- KTl₂SnBr₆ (potassium thallium tin bromide) in #14: r2SCAN+rVV10 main component Vzz of the EFG tensor at Sn 0.73 ×10²¹ V/m², η of the EFG at Sn 0.55
- La₂MgRh₂ intermetallic in #71: r²SCAN main component Vzz of the EFG tensor at La 4.98 ×10²¹ V/m², η of the EFG at La 0.17, La NQCC (absolute value) 24.8 MHz, maximum lanthanum nuclear quadrupole resonance (NQR) frequency 5.29 MHz, main component Vzz of the EFG tensor at Mg 2.88 ×10²¹ V/m², η of the EFG at Mg 0.48
- C11H7Cl3N2O in P-1: r2SCAN+rVV10 energy separation between the two highest valence bands 0.02 eV
- Na₂MnFeF₇ (sodium manganese iron fluoride) in #74: r2SCAN+U shifted to the HSE06 gap static index of refraction (electronic only) 1.53, high-frequency dielectric constant ε∞ 2.34, n at 589 nm 1.67, double refraction at long wavelengths 0.062, optical birefringence at 589 nm 0.133, direct-transition absorption onset at α = 1 × 10⁴ cm⁻¹ 2.09 eV
- Sc8IrGa3 in P63mc: r²SCAN ΔHf -0.66 eV atom⁻¹
- Eu6PoO12 in R-3: r²SCAN main component Vzz of the EFG tensor at Po 11.5 ×10²¹ V/m², η of the EFG at Po 0.00
- In₂Sn₃F₈ (indium tin fluoride) in #15: r2SCAN+rVV10 density of states effective mass for electrons 1.2 m_0, CB effective density of states at 300 K 3.4e+19 cm⁻³, gap to the next-higher conduction band 0.14 eV, mh 2.5 m_0, hole DOS effective mass 4.9 m_0, hole effective density of states (Nv) at 300 K 2.8e+20 cm⁻³
- PtSnP (platinum tin phosphide) in #14: r²SCAN DOS at EF with SOC 0.02 per eV per atom
- Y8Sb3Te4S in R-3m: r2SCAN+rVV10 intensity reflection coefficient at 450 nm 30 %, intensity reflection coefficient at 550 nm 28 %, intensity reflection coefficient at 633 nm 25 %, intensity reflection coefficient at 650 nm 24 %
- Hf₂Zn₃Ga intermetallic in #69: r²SCAN main component Vzz of the EFG tensor at Ga 4.60 ×10²¹ V/m², η of the EFG at Ga 0.07, Ga NQCC (absolute value) 19.0 MHz, maximum gallium nuclear quadrupole resonance (NQR) frequency 9.51 MHz
- K₃Cd₂PdF₉ (potassium cadmium palladium fluoride) in #164: r²SCAN hole eff. mass (ab plane) 2.1 m_0
- CsV₅Se₈ (cesium vanadium selenide) in #12: r²SCAN average atomic basin volume of cesium from Bader analysis 33.0 Å³, average atomic basin volume of vanadium from Bader analysis 10.7 Å³, average atomic basin volume of selenium from Bader analysis 28.0 Å³
- BaO in P63/m: r2SCAN+rVV10 electron effective mass 0.60 m_0 [experiment: BaO (phase not stated): electron mass 0.59 m_e (600 K, Hall mobility)]
- Sc₂Pt₂Si (scandium platinum silicide) in #15: r²SCAN DOS at EF with SOC 0.46 per eV per atom, binding energy per atom relative to free atoms (SOC included) 5.78 eV atom⁻¹
- La2Rh4GeP3 in P-4m2: r²SCAN average atomic basin volume of lanthanum from Bader analysis 19.7 Å³, average atomic basin volume of rhodium from Bader analysis 17.5 Å³, average atomic basin volume of germanium from Bader analysis 14.6 Å³, average atomic basin volume of phosphorus from Bader analysis 16.4 Å³
- BiY₆As₂Se₃ in #12: r2SCAN+rVV10 yttrium 4d density of states at the Fermi energy per eV per yttrium atom 0.57, bismuth 6s density of states at the Fermi energy per eV per bismuth atom 0.005, bismuth 6p density of states at the Fermi energy per eV per bismuth atom 0.14, arsenic 4s density of states at the Fermi energy per eV per arsenic atom 0.003, arsenic 4p density of states at the Fermi energy per eV per arsenic atom 0.057, selenium 4p density of states at the Fermi energy per eV per selenium atom 0.070
- KNaY₂F₈ (potassium sodium yttrium fluoride) in #47: r²SCAN band gap Eg neglecting spin-orbit coupling (r2SCAN) 7.52 eV
- ZnNa₂Ge₂Se₆ in #140: r2SCAN+rVV10 main component Vzz of the EFG tensor at Na 1.02 ×10²¹ V/m², η of the EFG at Na 0.00, Na NQCC (absolute value) 2.56 MHz, maximum sodium nuclear quadrupole resonance (NQR) frequency 1.28 MHz, main component Vzz of the EFG tensor at Zn -1.17 ×10²¹ V/m², η of the EFG at Zn 0.00
- Mg₅Ir₄Sn intermetallic in #12: r²SCAN ε1 at 633 nm -7.4, imaginary part of the dielectric function at 633 nm 17
- CaMgNi₂In₄ intermetallic in #38: r²SCAN wavelength of the dip in reflectivity 640 nm, reflectivity at the bottom of the spectral dip 52 %
- Ba₄YZn₅ intermetallic in #123: r²SCAN shear modulus 18.1 GPa, elastic modulus 44.7 GPa, Poisson ratio (ν) 0.24, crystallographic density Dx 5.16 g cm⁻³, bulk modulus under hydrostatic loading 28.1 GPa, universal elastic anisotropy index 0.24
- PdSnS₄ (palladium tin sulfide) in #10: r2SCAN+rVV10 electron effective mass 0.43 m_0
- La2PtCu3As4 in P-4m2: r²SCAN ΔHf -0.81 eV atom⁻¹
- Sr2CaMg in P4mm: r²SCAN mean atomic volume 43.6 Å³/atom
- Co₂PS₃ in #4: r²SCAN magnetic polarization J 0.14 T, spin polarization at the Fermi level 100 %
- TlAgFe₂Cl₈ (thallium silver iron chloride) in #148: HSE06 computed smallest direct gap 2.87 eV, computed Eg^SOC 2.83 eV
- KNi₃P₃O₁₁ in #14: r2SCAN+U average net Bader charge per K atom 0.89 e, average net Bader charge per Ni atom 1.41 e, average net Bader charge per P atom 3.85 e, average net Bader charge per O atom -1.52 e
- C₁₆H₁₂Ag₂N₈ in #2: r2SCAN+rVV10 bulk elastic modulus 16 GPa
- PtSe₂Br₆ in #2: r2SCAN+rVV10 shifted to the HSE06 gap refractive index at 589 nm for light polarized at 45° to a 2.27, principal index of refraction at λ = 589 nm with vibration direction 12° from c 2.74, refractive index at 589 nm for light polarized at 32° to b 3.03
- Ba2Ca2SbAsO in I4mm: r2SCAN+rVV10 average net Bader charge per Ba atom 1.30 e, average net Bader charge per Ca atom 1.43 e, average net Bader charge per Sb atom -1.94 e, average net Bader charge per As atom -1.99 e, average net Bader charge per O atom -1.53 e
- Sc6CoNi5 in Cmmm: r²SCAN mean atomic volume 15.6 Å³/atom
- VTe₃ (vanadium telluride) in #63: r2SCAN+rVV10 (remark: metallic, and in good metals electrons carry most of the heat) ratio of bulk modulus to shear modulus 1.48, vl 3.26 km/s, transverse speed of sound 1.94 km/s, Debye velocity 2.15 km/s, θ_Debye 218 K, amorphous limit of the lattice thermal conductivity 0.46 W/m·K